Within r2SCAN meta-GGA, the thallium neptunium fluoride Tl4NpF10 in C2/m is found to have an enthalpy of formation of -2.58 eV per atom.
Ti3NbMn in C2/m was studied in r2SCAN meta-GGA, where its 450 nm reflectance equals 58 %, its 550 nm reflectance equals 58 %, its 633 nm reflectance equals 58 % and its 650 nm reflectance equals 58 %.
Within r2SCAN meta-GGA, Mn2Pd3Pt3 intermetallic in Pmmm is found to have a distance between the nearest manganese and palladium atoms of 2.75 Å, a distance between the nearest palladium and platinum atoms of 2.76 Å and a Pt–Pt nearest-neighbor distance of 2.76 Å.
Rb8I4Br3Cl in R-3m was studied in r2SCAN+rVV10, where its effective mass of electrons equals 0.38 m_e.
Zr5Fe4Au in P4/mmm was studied in r2SCAN meta-GGA, where its distance between the nearest zirconium and iron atoms equals 2.75 Å and its distance between the nearest zirconium and gold atoms equals 2.98 Å.
the lanthanum iridium iodide LaIrI in P-3m1 was studied in r2SCAN+rVV10, where its number of 5d electrons per lanthanum atom in filled states equals 1.9, its occupied La 5d band center relative to the Fermi level equals -3.14 eV, its number of 4f electrons per lanthanum atom in filled states equals 0.2, its occupied La 4f band center relative to the Fermi level equals -2.13 eV, its number of 5d electrons per iridium atom in filled states equals 8.0 and its occupied Ir 5d band center relative to the Fermi level equals -2.80 eV.
Within r2SCAN+rVV10, the rubidium magnesium tin chloride Rb3Mg2SnCl9 in P-3m1 is found to have a splitting of the top two valence bands of 1.35 eV.
C22H18CuEr2N2O18 in P-1 was studied in r2SCAN+rVV10, where its me*[010] equals 20 m_e.
Within r2SCAN meta-GGA, GdLu(PO4)2 in I-4m2 is found to have a Weiss temperature θW of -0.19 K.
the aluminum chromium fluoride AlCrF6 in Fm-3m was studied in r2SCAN+U, where its magnetic moment per atom equals 0.00 Bohr magnetons per atom.
Within r2SCAN meta-GGA, the barium rhodium germanide Ba2Rh5Ge4 in Fmmm is found to have a Ba 5d partial density of states at the Fermi level per eV per Ba atom of 0.36, a Rh 4d partial density of states at the Fermi level per eV per Rh atom of 0.51, a Ge 4s partial density of states at the Fermi level per eV per Ge atom of 0.064 and a Ge 4p partial density of states at the Fermi level per eV per Ge atom of 0.42.
Within r2SCAN meta-GGA, NbCuGeSi in P4/nmm is found to have a shear modulus of 98.8 GPa, a Young's modulus E of 247 GPa, a Poisson's ratio (μ) of 0.25, a density of 7.33 g/cm3, a bulk modulus (K) of 162 GPa and a Ranganathan–Ostoja-Starzewski anisotropy index of 0.26.
CsAcVS4 in P21/m was studied in r2SCAN+rVV10, where its energy above hull (E_hull) equals 48 meV/atom, its atomization energy per atom equals 4.85 eV per atom, its density equals 4.29 g/cm3 and its formation enthalpy with spin-orbit coupling equals -1.729 eV per atom.
the hafnium vanadium copper carbide Hf2V4Cu3C3 in C2/c was studied in r2SCAN meta-GGA, where its enthalpy of formation equals -0.47 eV per atom.
Within r2SCAN meta-GGA, Nb4GeB in P4/mcc is found to have an ωp of 3.45 eV, an RMS Fermi velocity of 4.05 ×10⁵ m/s, a ρλ of 17.4 ×10⁻¹⁶ Ω m², a min. plasma freq. of 3.10 eV, a highest plasma frequency ωp in any direction of 4.05 eV and a ρλ along the most favorable axis of 12.9 ×10⁻¹⁶ Ω m².
HfPt6Cu5 intermetallic in Cmmm was studied in r2SCAN meta-GGA, where its Im ε_inter at ħω = 3 eV equals 18 and its Im ε_inter at ħω = 5 eV equals 7.0.
Within r2SCAN meta-GGA, Zr3Rh2Ir intermetallic in Cmmm is found to have a volume of 17.7 Å3/atom.
Cd(NH3)2Cl2 in C2/m was studied in r2SCAN+rVV10, where its electron density-of-states effective mass equals 0.39 m_e, its NC (300 K) equals 6e+18 cm⁻³, its energy of the next conduction band above the lowest one equals 2.43 eV, its hole effective mass equals 2.0 m_e, its density of states effective mass of holes equals 2.7 m_e and its effective density of states at the valence band edge at 300 K equals 1.1e+20 cm⁻³.
Ti2Nb3Zn2 intermetallic in C2/m was studied in r2SCAN meta-GGA, where its Vzz(Ti) equals -2.11 ×10²¹ V/m², its titanium electric field gradient (EFG) asymmetry parameter equals 0.09, its magnitude of the Ti quadrupole coupling constant equals 12.6 MHz, its frequency of the uppermost Ti NQR line equals 2.70 MHz, its Vzz(Zn) equals 3.72 ×10²¹ V/m² and its zinc electric field gradient (EFG) asymmetry parameter equals 0.56.
the barium nickel copper germanide BaNiCuGe in R3m was studied in r2SCAN meta-GGA, where its magnitude of the Ni quadrupole coupling constant equals 11.0 MHz, its frequency of the uppermost Ni NQR line equals 5.50 MHz, its Vzz(Cu) equals 7.14 ×10²¹ V/m², its copper electric field gradient (EFG) asymmetry parameter equals 0.00, its magnitude of the Cu quadrupole coupling constant equals 38.0 MHz and its frequency of the uppermost Cu NQR line equals 19.0 MHz.
Within r2SCAN meta-GGA, V2RuIr in Cmcm is found to have a DOS at the Fermi level of 0.46 per eV per atom.
Within r2SCAN meta-GGA, Y2ReC2 in Pnma is found to have a σ_abs/V for a small spherical nanoparticle in water at λ = 400–700 nm of 15 μm²/μm³ and a σ_abs/V for a small spherical nanoparticle in water at λ = 700–1350 nm of 6.8 μm²/μm³.
Within r2SCAN meta-GGA, Y2ZnIn3 intermetallic in Pmm2 is found to have a distance between the nearest zinc and indium atoms of 2.66 Å, an In–In nearest-neighbor distance of 2.83 Å, a distance between the nearest yttrium and indium atoms of 3.19 Å and a distance between the nearest yttrium and zinc atoms of 3.23 Å.
Within r2SCAN meta-GGA, the manganese iron nitride Mn3FeN in Pm-3m is found to have a CIELAB lightness L* of 75, an a* value of 2, a b* of 1 and a chroma (C*ab) of 2.